Simulation summary

formula & symmetry & expt. & functional & remark & formation energy [eV/atom] \\
\hline
trigonal ordered Si0.5Ge0.25Sn0.25 & P3m1, trigonal & - & PBEsol & doubtful: it includes the strain energy of another functional's geometry & 0.15 \\
TaSnS4 & P2/m & - & PBE+D3(BJ) & - & -0.79 \\
beta-cristobalite SiO2 & I-42d & SiO2 (alpha, P3121): formation enthalpy = -910.94 kJ/mol (298 K) & r2SCAN & - & -3.02 \\
orthorhombic ordered W0.5Mo0.5O3 & Pmm2, orthorhombic & - & PBE & - & -2.05 \\
Co3Ni3Cd2N2 & P-4m2 & - & BLYP & doubtful: it includes the strain energy of another functional's geometry & 0.03 \\
Hf3ZrSe8 & P-42m & - & PBEsol & - & -1.06 \\
hexagonal AlPN2 & P-6m2, hexagonal & - & PET-MAD-S 1.6 (machine-learned potential) & doubtful: it includes the strain energy of another functional's geometry & 0.01 \\
orthorhombic Ti4Si3C & Fmmm, orthorhombic & - & PBE & doubtful: it includes the strain energy of another functional's geometry & -0.14 \\